Computed values

When the reaction 1/2 O2(g) → O(surface) on initially bare Cu(110), after adsorbing 2.8 O per nm² (0.72 nm² cell) is calculated with rev-vdW-DF2//r2SCAN+rVV10 (remark: r2SCAN+rVV10 missed its lab check; a rebuilt layer, which a real surface needn't reach), the cumulative average reaction energy up to this coverage, starting from zero is -1.82 eV and the ΔE_r averaged over the coverage interval starting at 1.4 nm⁻² and ending at this coverage is -1.99 eV.
When the band of the bend of CH bonded to two C and Hf (mixed with the C-C stretch of CH bonded to two C and Hf; the 2nd highest in wavenumber of 5 such; 2 modes per cell) at the reacting site after the step N-H* + HfCp(NMe2)3 → N-Hf(C5H5)(NMe2)2* + HNMe2 on β-Si3N4(0001) with NH2 and NH coverages of 6.0 and 6.0 nm⁻² (simulation cell of 1.5 nm²) is calculated with r2SCAN+rVV10 (remark: not checked against measurements; the product may have lower forms), the IR intensity per cell with the field normal to the surface is 0.1 km/mol.
When the AlCl(OH2)⁺ + Cl + 2e⁻ channel in electron ionization of gaseous AlCl2(OH2) is calculated with CCSD(T)//ωB97X-D3(BJ) (remark: not checked against measurements), the 0 K thermochemical limit for the reaction is 11.09 eV.
We ran LAK on r2SCAN geometries on an O atom (bonded to 3 In and 1 Ga at 1.87 to 2.26 Å) in amorphous In-Ga oxide (In:Ga = 1:1) (defect-free, quenched sample 3) (remark: such values missed their lab check; a learned potential made the glass) and found that its oxygen-17 quadrupolar coupling C_Q is -2.17 MHz.
When the fcc Cu(111) / ~10 Å melt-quenched Ta3SiN2 / fcc Cu(111) junction (most stable of 3 small samples, bottom-up order, parallel close-packed rows, the two leads twinned) is calculated with LAK + Landauer transport (remark: the same calculation in r2SCAN missed its lab check on sharp joins of pure metals; a learned potential made the glass), the specific resistance (resistance × area) is 2.68 fΩ m², the mean probability of electron backscattering at the interface is 75.0 % and the area-normalised Landauer conductance, G/A is 0.2794 ×10¹⁵ S/m².
When B-substituted Si3Ge (P-4m2, 2.08% of Ge atoms replaced, dopant density 2.5×10²⁰ cm⁻³) (ordered alloy, neutral dopants in a periodic supercell, undoped r2SCAN lattice parameters, without SOC) is calculated with r2SCAN (remark: the same calculation in HSE06 missed its lab check), the optical effective mass of holes m*_opt is 0.319 m₀ and the unscreened plasma frequency is 1.04 eV.
When a C atom (bonded to 3 H and N; one of 6 alike) of gaseous tris(dimethylamino)arsine (As(NMe2)3) (in the isolated-molecule limit) is calculated with r2SCAN on r2SCAN+rVV10 geometries, the ground-state QTAIM charge of C is 0.43 e, the final-state partial charge on C from Bader analysis, including the charge of the core hole is -0.74 e and the full span of initial-state C 1s XPS shifts within the set of like atoms (highest − lowest) is 0.15 eV.
We ran r2SCAN+rVV10 on a Cl atom (bonded to 2 Zn of the surface) of reacted Cl2 (split into Cl (on Zn) and Cl (on O and Zn)) on clean surface of InGaZnO4 in the amorphous phase (areal coverage of 0.86 per square nanometer) (remark: one small patch, and a learned potential made the glass; other products may be lower) and found that its shortest Cl–Zn_surf bond distance is 2.27 Å, its distance from Cl to the farthest surface Zn atom bonded to it is 2.28 Å and its vertical offset Δz from the highest non-H atom of the pre-adsorption surface is 0.5 Å.
When the reaction Zr* + 4 F* + Sn(acac)2(g) → Zr vacancy + ZrF3(acac)(g) + SnF(acac)(g) at a top Zr atom (originally bonded to 6 F) on β-ZrF4(100) surface (cell area 1.54 nm²) is calculated with RPBE//r2SCAN+rVV10 (remark: r2SCAN+rVV10 missed its lab check on which materials etch), the net reaction energy per atom removed is 0.19 eV.
We ran RPBE-D3//r2SCAN+rVV10 on SiMe3(NMe2) adsorbed on bare In0.5Ga0.5As(110) (molecularly adsorbed at 0.69 per nm²) (remark: the same calculation in r2SCAN+rVV10 missed its lab check; the alloy is an ordered stand-in) and found that its electronic adsorption energy ΔE_ads, exothermic negative is -0.86 eV.
We ran ωB97X-D3(BJ) on gaseous AuMe(PF3)⁺ (doublet, cation of: methyl(trifluorophosphine)gold) and found that its q_Hirshfeld(Au) is 0.42 e, its q_Hirshfeld(CH₃) is 0.23 e, its Hirshfeld charge on coordinated phosphorus trifluoride is 0.35 e, its Hirshfeld atomic spin population of gold is 0.31, its Hirshfeld spin population of the methyl group is 0.65 and its Hirshfeld spin population on the trifluorophosphine ligand is 0.04.
When Ru–ring bond cleavage in Ru(cyclo[CCHCHCHCH])(C2H5)(CO)2* on Ru(0001) to give adsorbed Ru(C2H5)(CO)2 and adsorbed cyclo[CCHCHCHCH] is calculated with r2SCAN+rVV10//rev-vdW-DF2 (remark: this method puts whole depositions too far uphill; a ligand is bound by another atom than usual), the reaction energy relative to isolated adsorbed species, without coadsorbate interactions is 0.71 eV.